Calculated properties

rock salt MgO, defect pair of sodium incorporated on the magnesium sublattice and titanium incorporated on the magnesium sublattice, charge 0, spin 1/2, about Cs symmetry, nucleus: Mg with 6 O at 2.08 to 2.13 Å, 2.98 Å from the atom with the most spin, mean of 2 alike; HSE06; ²⁵Mg quadrupolar coupling constant CQ: -1.69 MHz; ηQ: 0.47; Voronoi atomic spin population ρ: 0.002 electrons